Calculated properties

When Mg2Ag5 (001) [C2/m] (film thickness 19.8 Å) is calculated with PBE, the average distance from each atom to its closest neighbor is 2.875 Å, the separation of the film's two opposite outermost atomic planes is 18.43 Å and the shortest interatomic distance d_min is 2.821 Å.
When MgRuN2 (11-20) [R3m] (film thickness 9.8 Å) is calculated with PBE, the average distance from each atom to its closest neighbor is 1.908 Å, the separation of the film's two opposite outermost atomic planes is 8.557 Å and the shortest interatomic distance d_min is 1.769 Å.
We ran PBEsol on AuCuAl4 (110) [Cmme] (film thickness 6.6 Å) and found that its average distance from each atom to its closest neighbor is 2.521 Å, its separation of the film's two opposite outermost atomic planes is 5.199 Å and its shortest interatomic distance d_min is 2.441 Å.
When gamma-SnF2 (001) (film thickness 8.2 Å) is calculated with PBEsol, the average distance from each atom to its closest neighbor is 2.074 Å, the separation of the film's two opposite outermost atomic planes is 7.013 Å and the shortest interatomic distance d_min is 2.071 Å.
When Si2CGe (11-20) [P3m1] (film thickness 5.2 Å) is calculated with PBEsol, the average distance from each atom to its closest neighbor is 1.989 Å, the separation of the film's two opposite outermost atomic planes is 4.748 Å and the shortest interatomic distance d_min is 1.802 Å.
We ran PBEsol on hexagonal close-packed Pd (10-10) (film thickness 9.4 Å) (remark: doubtful: the cells may differ in a second way, such as a distortion that only some of them made, so their differences needn't come from the stated change) and found that its average distance from each atom to its closest neighbor is 2.659 Å, its separation of the film's two opposite outermost atomic planes is 6.965 Å and its shortest interatomic distance d_min is 2.659 Å.
When ordered Ge0.5Si0.5O2 (001) [P21/c] (film thickness 7.0 Å) is calculated with PBE, the average distance from each atom to its closest neighbor is 1.718 Å, the separation of the film's two opposite outermost atomic planes is 6.627 Å and the shortest interatomic distance d_min is 1.642 Å.
When ordered ZnS0.6Te0.4 (100) [C2] (film thickness 13.4 Å) is calculated with PBEsol, the average distance from each atom to its closest neighbor is 2.340 Å, the separation of the film's two opposite outermost atomic planes is 13.35 Å and the shortest interatomic distance d_min is 2.147 Å.
We ran PBE on B2 LuAu (110) [Pm-3m] (film thickness 5.0 Å) and found that its average distance from each atom to its closest neighbor is 2.903 Å, its separation of the film's two opposite outermost atomic planes is 2.407 Å and its shortest interatomic distance d_min is 2.903 Å.
When a sheet of Mn2SbPSe6 [R3] (number of layers: 1) is calculated with rVV10, the average distance from each atom to its closest neighbor is 2.461 Å, the thickness between the outermost atoms is 3.622 Å and the cell length a is 6.550 Å.
When the (10-10) surface of TiPdGe [P-62m] (7.6 Å film) is calculated with r2SCAN, the average distance from each atom to its closest neighbor is 2.546 Å, the separation of the film's two opposite outermost atomic planes is 6.146 Å and the shortest interatomic distance d_min is 2.452 Å.
When a sheet of ordered W0.5Mo0.5Te2 [Cm] (2 layers thick) is calculated with PBE+D3(BJ), the average distance from each atom to its closest neighbor is 2.720 Å, the thickness between the outermost atoms is 10.52 Å and the average spacing between adjacent layers is 6.882 Å.
When half-Heusler NbCoSn (110) (film thickness 4.2 Å) is calculated with PBEsol, the average distance from each atom to its closest neighbor is 2.380 Å, the separation of the film's two opposite outermost atomic planes is 2.655 Å and the shortest interatomic distance d_min is 2.257 Å.
When Zr3CN2 (001) [Immm] (film thickness 19.5 Å) is calculated with PBEsol, the average distance from each atom to its closest neighbor is 2.250 Å, the separation of the film's two opposite outermost atomic planes is 17.64 Å and the shortest interatomic distance d_min is 2.167 Å.
We ran PBEsol on the (11-20) surface of MgSnN2 [P3m1] (6.8 Å film) and found that its average distance from each atom to its closest neighbor is 2.010 Å, its separation of the film's two opposite outermost atomic planes is 5.265 Å and its shortest interatomic distance d_min is 1.946 Å.
We ran PBE on the (100) surface of In2GaN3 [Cmc21] (15.6 Å film) and found that its average distance from each atom to its closest neighbor is 2.032 Å, its separation of the film's two opposite outermost atomic planes is 13.74 Å and its shortest interatomic distance d_min is 1.956 Å.
When SrCu2As2 (100) [I4/mmm] (film thickness 8.3 Å) is calculated with r2SCAN, the average distance from each atom to its closest neighbor is 2.527 Å, the separation of the film's two opposite outermost atomic planes is 6.557 Å and the shortest interatomic distance d_min is 2.356 Å.
We ran PBEsol on ordered CdS0.5Se0.5 (11-20) [R3m] (film thickness 4.2 Å) and found that its average distance from each atom to its closest neighbor is 2.484 Å, its separation of the film's two opposite outermost atomic planes is 2.716 Å and its shortest interatomic distance d_min is 2.450 Å.
When alpha-Y (10-10) (film thickness 9.3 Å) is calculated with r2SCAN, the average distance from each atom to its closest neighbor is 3.481 Å, the separation of the film's two opposite outermost atomic planes is 7.223 Å and the shortest interatomic distance d_min is 3.448 Å.
When a (111) film of ordered Mg0.25Cd0.75 (about 10 Å thick, with palladium in place of the outermost cadmium) is calculated with PBE, the average distance from each atom to its closest neighbor is 2.740 Å, the thickness between the outermost atoms is 7.353 Å and the substituent–host nearest-neighbor distance in the film is 2.619 Å.
We ran PBE on ordered In0.5Ga0.25Al0.25N (11-20) [P3m1] (film thickness 6.7 Å) and found that its average distance from each atom to its closest neighbor is 1.963 Å, its separation of the film's two opposite outermost atomic planes is 5.594 Å and its shortest interatomic distance d_min is 1.814 Å.
We ran PBEsol on MnFePdSi (110) [F-43m] (film thickness 4.1 Å) and found that its average distance from each atom to its closest neighbor is 2.400 Å, its separation of the film's two opposite outermost atomic planes is 2.465 Å and its shortest interatomic distance d_min is 2.338 Å.
We ran PBE on PtPdGe2 (100) [Pmn21] (film thickness 7.4 Å) and found that its average distance from each atom to its closest neighbor is 2.494 Å, its separation of the film's two opposite outermost atomic planes is 5.625 Å and its shortest interatomic distance d_min is 2.458 Å.
We ran PBE+D3(BJ) on a sheet of 1T-HfSe2 [P-3m1] (2 layers) and found that its average distance from each atom to its closest neighbor is 2.669 Å, its thickness between the outermost atoms is 9.274 Å and its average spacing between adjacent layers is 6.105 Å.
We ran r2SCAN on NiAs-type SnCu (10-10) [P63/mmc] (film thickness 14.3 Å) and found that its average distance from each atom to its closest neighbor is 2.570 Å, its separation of the film's two opposite outermost atomic planes is 12.76 Å and its shortest interatomic distance d_min is 2.472 Å.
We ran PBEsol on TiRuO4 (100) [Cmmm] (film thickness 9.7 Å) and found that its average distance from each atom to its closest neighbor is 1.901 Å, its separation of the film's two opposite outermost atomic planes is 8.899 Å and its shortest interatomic distance d_min is 1.824 Å.
When alpha-Ti (11-20) (film thickness 7.2 Å) is calculated with PBEsol, the average distance from each atom to its closest neighbor is 2.715 Å, the separation of the film's two opposite outermost atomic planes is 5.569 Å and the shortest interatomic distance d_min is 2.696 Å.
When CdHgZnS3 (11-20) [P3m1] (film thickness 4.1 Å) is calculated with PBE, the average distance from each atom to its closest neighbor is 2.383 Å, the separation of the film's two opposite outermost atomic planes is 2.562 Å and the shortest interatomic distance d_min is 2.268 Å.
We ran PBE on Ni3Zn2Al (101) [P4/mmm] (film thickness 5.3 Å) and found that its average distance from each atom to its closest neighbor is 2.414 Å, its separation of the film's two opposite outermost atomic planes is 4.484 Å and its shortest interatomic distance d_min is 2.374 Å.
We ran PBEsol on ordered In0.6Ga0.2Al0.2As (11-20) [R3m] (film thickness 4.2 Å) and found that its average distance from each atom to its closest neighbor is 2.483 Å, its separation of the film's two opposite outermost atomic planes is 2.829 Å and its shortest interatomic distance d_min is 2.401 Å.
We ran PBEsol on AuInSn2 (110) [P4/mmm] (film thickness 7.3 Å) and found that its average distance from each atom to its closest neighbor is 2.991 Å, its separation of the film's two opposite outermost atomic planes is 5.023 Å and its shortest interatomic distance d_min is 2.869 Å.
When the (100) surface of rutile-type ZrO2 [P42/mnm] (7.4 Å film) is calculated with PBE, the average distance from each atom to its closest neighbor is 2.027 Å, the separation of the film's two opposite outermost atomic planes is 6.886 Å and the shortest interatomic distance d_min is 2.001 Å.